Simulation summary

Crystal, Space group, Theory, Shear modulus [GPa], Young's modulus [GPa], measured
AsOsP, Pmn2_1, r²SCAN, 150, 360, -
WN, P63/mmc, r²SCAN, 249, 621, WN (phase not stated): Young's modulus 390 GPa (single crystal)
Cs4In2NaS8Ta, P4_2/nmc, r2SCAN+rVV10, 13, 33, -
PtTe7Zn8, F-43m, r²SCAN, 24, 62, -
perovskite GdO3Sc, -, r²SCAN, 88, 228, -
Pt7Sc, Fm-3m, r²SCAN, 71, 193, -
Au2In3, P6_3/mmc, r²SCAN, 20, 55, -
AgAs4Ca2Zn3, P-3m1, r²SCAN, 28, 73, -
Hf4GaC2, Cmcm, r²SCAN, 118, 288, -
N2Re5Ru, P2/m, r²SCAN, 216, 549, -
AlCdLiTe3, C222_1, r2SCAN+rVV10, 14, 37, -
Hf11NiO24, P1, r²SCAN, 98, 256, -
AlGaIn2P4, P222_1, r2SCAN+rVV10, 43, 109, -
MgRuSi2Sr2, P4/nmm, r²SCAN, 39, 93, -
Ac2AsN, P2_1/m, r²SCAN, 26, 69, -
Cr2F8Sn, P-1, r²SCAN, 20, 47, -